According to TASK, O vacancy with added Se near the amorphous Al$_2$O$_3$/amorphous InGaZnO$_4$ interface (0.2 Å into the amorphous InGaZnO4 from interface 1) (remark: one site in one model; a metastable level in HSE06; includes a wider rearrangement of the stack; the same calculation in HSE06 missed its lab check) has an E$_t$ − E$_v$ (+1/0), a-InGaZnO$_4$ of 1.17 eV. At the TASK level, C on O's site with added H near the interface of amorphous SiO$_2$ on amorphous InGaZnO$_4$ (model 2) (1.9 Å into the amorphous InGaZnO4 from interface 1) (remark: one site in one model; a metastable level in HSE06; the glass itself may hold the carrier; its depth differs with its charge; the same calculation in HSE06 missed its lab check) shows an E$_t$ − E$_v$ (+1/0), a-InGaZnO$_4$ of 1.71 eV.